Computed values

Crystal & Space group & Case & Method & Remark & Result \\
\hline
CrTlO2Cl2 & Pmm2 & 2D sheet, 1 layer & DFT-r2SCAN & doubtful & ionization potential 6.89 eV \\
alpha-VSr2O4 & I4/mmm & Sb replacing vanadium, 1 in 5 & PBEsol+DMFT & - & largest lasting moment of a d shell in the paramagnet 1.069 μB; largest instantaneous moment of a d shell 1.677 μB \\
Y5Rh2Pt & Fmmm & neutral Rh vacancy, 32-atom cell & DFT-r2SCAN & - & density of states within about 0.4 eV of the Fermi level 0.841 states/eV per atom \\
TaRh & P4/mmm & (101) surface, 18.2 Å film & HISS+SOC & - & work function 4.62 eV \\
Cu3KRb2As2 & R-3m & neutral Rb-site vacancy, 32-atom cell & DFT-HSE06 & - & calculated widest gap near the Fermi level 1.693 eV; calculated gap between filled and empty levels 0.000 eV \\
In6Ir & P4/mmm & Mg replacing In (site 1 of 3), 1 in 24 & DFT-PBEsol & - & density of states within about 0.4 eV of the Fermi level 0.432 states/eV per atom \\
Sn2Ni3CuSb(0 1 0) surface & Cm & 6.0 Å film & DFT-HSE06 & - & work function 4.50 eV \\
CaO2 & C2/c & - & DFT-HSE06 & - & calculated widest gap near the Fermi level 5.482 eV; calculated gap between filled and empty levels 5.482 eV \\
BaPdO3 & C2/m & - & DFT-HSE06 & doubtful: it includes the strain energy of another functional's geometry & formation energy -1.49 eV per atom \\
Sn6Rh4Ba & I-42m & - & DFT-PBEsol & without LO-TO splitting & highest zone-center phonon frequency 240 cm⁻¹ \\
2H-CuScO2 & - & La replacing Sc, 1 in 8 & PET-OMAD-S (machine-learned potential) & - & substitution energy 3.21 eV \\
Ge3SiC4 & P-6m2 & neutral Ge vacancy (site 1 of 2), 32-atom cell, from the pure elements & optB88-vdW & doubtful: it includes the strain energy of another functional's geometry & formation energy 6.40 eV \\